body-centered cubic Nb(001) surface, 11.4 Å thin film; EAM (force field); E_surf: 2.36 J/m^2; vs expt.: Nb (Im-3m): mean surface energy 2.1 J/m² (high temperature, near melting point)
Ag1 Cu3 O2(0001) surface (R-3m), 12.3 Å thin film; MACE-MPA-0 (machine-learned potential); E_surf: 0.29 J/m^2
Ir1 Si2 Ti1(010) surface (P2_1/m), 8.0 Å thin film; r2SCAN (remark: doubtful: it includes the strain energy of another functional's geometry); E_surf: 1.36 J/m^2
coloradoite (HgTe), (110) surface, 7.0 Å thin film; Stillinger-Weber (force field); E_surf: 0.42 J/m^2
W2MoSi6 (Fmmm), (001) surface, 13.7 Å film; r2SCAN (remark: doubtful: it includes the strain energy of another functional's geometry); E_surf: 2.42 J/m^2
Al1 As1 P1 Tl1(11-20) surface (P3m1), 6.2 Å thin film; PET-OMat-S+D3(BJ) (machine-learned potential); E_surf: 0.62 J/m^2
Ge1 Hf1 Si3 Ti1(100) surface (C2), 8.6 Å thin film; r2SCAN; E_surf: 1.64 J/m^2
Au1 Cu1 Sn2(11-20) surface (P-6m2), 10.8 Å thin film; r2SCAN; E_surf: 0.78 J/m^2
Cl3 I2 Na5(100) surface (C2/m), 12.3 Å thin film; PBE; E_surf: 0.22 J/m^2
NbCd3 (Pm-3m), (111) surface, 7.3 Å film; BLYP (remark: doubtful: it includes the strain energy of another functional's geometry); E_surf: 1.00 J/m^2
Ge1 Pb1(11-20) surface (R-3m), 3.4 Å thin film; PBE (remark: doubtful: it includes the strain energy of another functional's geometry); E_surf: 0.44 J/m^2
ilmenite-type MgSnO3(0001) surface (R-3), 13.9 Å thin film; PBE (remark: doubtful: it includes the strain energy of another functional's geometry); E_surf: 0.98 J/m^2
Ru (Fm-3m), (001) surface, 15.2 Å film; PBE; E_surf: 2.96 J/m^2
Ag1 S2 Sc1(11-20) surface (R3m), 7.5 Å thin film; MACE-MPA-0 (machine-learned potential); E_surf: 0.47 J/m^2
Ag1 As1 I1 P1(110) surface (Pmm2), 5.5 Å thin film; PBE+D3(BJ) (remark: doubtful: it includes the strain energy of another functional's geometry); E_surf: 0.23 J/m^2
zinc blende InP(110) surface, 12.6 Å thin film; r2SCAN; E_surf: 0.72 J/m^2; vs expt.: surface energy 0.86 J/m² ((110) face, fracture surface energy)
tetragonal rutile VO2(100) surface, 6.9 Å thin film; PET-OMat-S (machine-learned potential); E_surf: 1.04 J/m^2
SrPd2Ge2 (I4/mmm), (100) surface, 6.6 Å film; PBEsol; E_surf: 1.03 J/m^2
marcasite CrSb2(010) surface, 13.5 Å thin film; MACE-MPA-0 (machine-learned potential); E_surf: 0.67 J/m^2
CuPt-type Ga2AsSb(11-20) surface, 8.5 Å thin film; PBE; E_surf: 0.43 J/m^2
Ca1 Si1 Sr1(010) surface (Pnma), 9.8 Å thin film; LDA (remark: doubtful: it includes the strain energy of another functional's geometry); E_surf: 0.84 J/m^2
Bi1 In1(110) surface (F-43m), 4.7 Å thin film; PET-OMat-S (machine-learned potential); E_surf: 0.22 J/m^2
Be3 S4 Se2 Zn3(010) surface (Cm), 11.2 Å thin film; PBEsol (remark: doubtful: it includes the strain energy of another functional's geometry); E_surf: 0.66 J/m^2
C1 Ge1 Si1 Sn1(11-20) surface (R3m), 7.5 Å thin film; MACE-MPA-0 (machine-learned potential); E_surf: 0.94 J/m^2
Ge4 Si2 Ta3(001) surface (C222), 20.0 Å thin film; PET-OMAD-S (machine-learned potential); E_surf: 1.64 J/m^2
Co2 Fe3 Ni1(010) surface (Cmmm), 17.5 Å thin film; EAM (force field); E_surf: 1.72 J/m^2
Sb2 Sn2 Te5(010) surface (Cm), 12.4 Å thin film; PET-MAD-S 1.6 (machine-learned potential); E_surf: 0.13 J/m^2
hcp Au(0001) surface, 7.3 Å thin film; EAM (force field); E_surf: 0.79 J/m^2; vs expt.: Au (Fm-3m): mean surface energy 1.4 J/m² (solid-vapor)
In2NAs (P3m1), (11-20) surface, 3.9 Å film; PET-OMAD-S (machine-learned potential); E_surf: 0.31 J/m^2
Ge3SSeTe (Cm), (010) surface, 4.0 Å film; PET-OMAD-S (machine-learned potential); E_surf: 0.26 J/m^2
N3 Ti2 Zr1(110) surface (I4/mmm), 6.6 Å thin film; MACE-MPA-0 (machine-learned potential); E_surf: 1.35 J/m^2
Al5 As3 P1 Sb1(010) surface (Imm2), 6.1 Å thin film; PBEsol (remark: doubtful: it includes the strain energy of another functional's geometry); E_surf: 0.82 J/m^2